First-principles data

With r2SCAN meta-GGA, we obtain for Cr3Rh (space group Pm-3n) a maximum phonon frequency of 277 cm^-1, a phonon band centre of 188 cm^-1, a Debye temp. (from avg. phonon frequency) of 360 K, a largest frequency gap in the phonon band structure of 0 cm^-1, a zero-point energy correction of 34.9 meV per atom and a specific heat c_v at 298 K of 0.358 kJ/(kg K). As measured, Cr3Rh (Pm-3n) has a Debye temperature of 460 K (β A15). Calculations on MoO2Br2 (space group Cc) with r2SCAN+rVV10 and r2SCAN yield a second-order elastic constant C11 of 31.1 GPa, a second-order elastic constant C12 of 10.6 GPa, a second-order elastic constant C13 of 11.1 GPa, a second-order elastic constant C22 of 77.1 GPa, a second-order elastic constant C23 of 43.0 GPa and a second-order elastic constant C33 of 66.9 GPa. With r2SCAN meta-GGA, we obtain for CaY2O4 (space group Pnma) a vibrational free energy at 50 K of 55 meV per atom, a vibrational free energy at 100 K of 54 meV per atom, a vibrational free energy at 200 K of 44 meV per atom, a vibrational free energy at 298 K of 26 meV per atom, a vibrational free energy at 600 K of -69 meV per atom and a vibrational free energy at 1000 K of -251 meV per atom. With HSE06 hybrid DFT, we obtain for orthorhombic CaSn₂O₃ (space group Pnma) an electronic dielectric constant of 5.31, a refractive index n of 2.30, a birefringence Δn of 0.078, a below-gap reflectance of 0.156 and an optical polarizability of 15.1 Å³ per formula unit. With r2SCAN meta-GGA, we obtain for triclinic CaNbO₄ (space group P-1) an E_form of -2.9 eV/atom. With r2SCAN meta-GGA, we obtain for tetragonal CuAl₃P₂Se₂ (space group P-4m2) an α_V/3 at 1000 K of 7.0 ×10⁻⁶ K⁻¹ and an α_V/3 at 1300 K of 7.1 ×10⁻⁶ K⁻¹. Calculations on monoclinic BaZrSi₂O₇ (space group P2₁/c) (at 300 K) with r2SCAN meta-GGA yield an a-axis lattice thermal conductivity of a single 100 nm grain of 2.3 W/(m K), a κ_L along b in a single 100 nm grain of 2.0 W/(m K) and a c-axis κ_ph within one 100 nm crystallite of 2.3 W/(m K). With HSE06 with spin–orbit coupling, we obtain for mobile electrons in tetragonal MgBeTe₂ (space group I-42d) a thermoelectric power (TEP) at 600 K with doping of 1e+18 per cubic centimetre of -465 μV/K, a thermoelectric power (TEP) at 600 K with doping of 1e+19 per cubic centimetre of -271 μV/K and a thermoelectric power (TEP) at 600 K with doping of 1e+20 per cubic centimetre of -119 μV/K.